Crystal, System, Theory, Remark, Result
"missing O atom with N added, near the boundary of amorphous Al2O3 on amorphous InGaZnO4", "depth in a-InGaZnO4 = 1.6 Å, relative to interface 2", TASK, one site in one model; includes a wider rearrangement of the stack; an unsure charge correction; the same calculation in HSE06 missed its lab check, (+5/+4) charge transition level above the VBM of amorphous InGaZnO4 1.24 eV; (+4/-1) charge transition level above the VBM of amorphous InGaZnO4 1.11 eV
an O vacancy with 2 N in place of 2 O beside it near the interface of amorphous SiO2 on amorphous InGaZnO4 (model 2), 0.4 Å into the amorphous SiO2 from interface 1, TASK, one site in one model; one charge is only metastable; includes a wider rearrangement of the stack; its depth differs with its charge; the same calculation in HSE06 missed its lab check, (0/-2) charge transition level above the VBM of amorphous InGaZnO4 2.87 eV
substitutional copper (Cu_Ga) with additional hydrogen near the a-HfO2/a-InGaZnO4 heterointerface, "depth in a-InGaZnO4 = 3.1 Å, relative to interface 1", TASK, one site in one model; the glass itself may hold the carrier; not checked against measurements, (+1/0) charge transition level above the VBM of amorphous InGaZnO4 0.56 eV